Computed values

1. Si(100)-(2×1) with every dimer capped by one NH2 and one H, the NH2 groups aligned on one side of the row, surface N atom (bonded to 2 H and Si, and to Si of the adsorbate; donating an H bond to N; 0.1 Å below the adsorbate-free surface's top heavy atom) beside intact adsorbed Si2Cl6, areal coverage of 0.85 per square nanometer: r²SCAN on r²SCAN+rVV10 geometries ground-state Bader charge of N -1.70 e, Q_Bader of N (final state, incl. core-hole charge) -1.50 e
2. AlN(10-10) fully covered with Al-NH2 and N-H groups (one NH2 per top Al, one H per top N), N atom (bonded to 2 C and Hf) of intact adsorbed Hf(NMe2)4, areal coverage of 1.08 per square nanometer: r²SCAN on r²SCAN+rVV10 geometries ground-state Bader charge of N -1.29 e, Q_Bader of N (final state, incl. core-hole charge) -1.21 e, screening electrons gained by the adsorbate with the core hole (Bader count, which overstates charge transfer) 0.11
3. monoclinic HfO2, Nb_Hf–N_O center, charge 0, on the O site with 4 Hf at 2.14 to 2.25 Å, atom: N with 1 Nb at 1.94 Å and 3 Hf at 2.19 to 2.27 Å, part of the defect: r2SCAN ground-state Bader charge of N -1.57 e
4. pristine β-Si3N4(0001), N atom (in C11H22HfN3; bonded to 2 C and Hf) of reacted HfCp(NMe2)3 (split into C11H22HfN3 (on N and Si) and H (on N)), areal coverage of 0.67 per square nanometer: r²SCAN on r²SCAN+rVV10 geometries (remark: the surface is metastable, as it has a lower form; other products may be lower) ground-state Bader charge of N -1.25 e, Q_Bader of N (final state, incl. core-hole charge) -1.18 e, screening electrons gained by the adsorbate with the core hole (Bader count, which overstates charge transfer) 0.19
5. clean (10-10)-oriented GaN surface, surface N atom (bonded to 3 Ga, and to C of the adsorbate; level with the adsorbate-free surface's top heavy atom) beside reacted W(CO)6 (split into C6O5W (on Ga and N) and O (on Ga)), areal coverage of 1.01 per square nanometer: r²SCAN on r²SCAN+rVV10 geometries (remark: other products may be lower) ground-state Bader charge of N -1.49 e, Q_Bader of N (final state, incl. core-hole charge) -1.31 e